Computed values

| formula | case | theory | remark | log k (base 10, s⁻¹), 300 °C | log k (base 10, s⁻¹), 400 °C | log k (base 10, s⁻¹), 500 °C |
|---|---|---|---|---|---|---|
| otherwise clean Ge(001)-2×1 | reaction CH2CH(CH3)2* → H* + CH2C(CH3)2(g) (β-hydride elimination; the group's β H atom goes to a surface Ge atom that is two bonds from its site) at the two atoms of one dimer (Ge-CH2CH(CH3)2 and Ge-H), 2.56 nm² cell | transition-state theory on RPBE//r2SCAN+rVV10 | not checked against measurements | 2.6 | 4.2 | 5.4 |